- LiZrIrSn (space group F-43m), temperature: 300, doping: 20: a relaxation time of 10 fs in r²SCAN with spin-orbit coupling doping-optimized n-type power factor at 300 K for a 10 fs scattering time 31.5 μW/(cm K²), power factor S²σ at optimal hole doping at 300 K for a relaxation time of 10 fs 28.3 μW/(cm K²)